DFT results

BaHf(BO3)2 [R-3] by r²SCAN → electron density of states mass 1.4 m_e, effective density of conduction states at 300 K 4.3e+19 per cm³, distance to the next conduction band 0.36 eV, hole mass 3.4 m_e, hole density of states mass 4.0 m_e, effective density of valence states at 300 K 2e+20 per cm³
orthorhombic Li$_{2}$CoSiO$_{4}$ (lithium cobalt silicate) [No. 33] by r2SCAN+U → electron density of states mass 17 m_e, effective density of conduction states at 300 K 1.8e+21 per cm³, distance to the next conduction band of its spin 0.00 eV, hole density of states mass 22 m_e, effective density of valence states at 300 K 2.6e+21 per cm³, distance to the next valence band of its spin 0.00 eV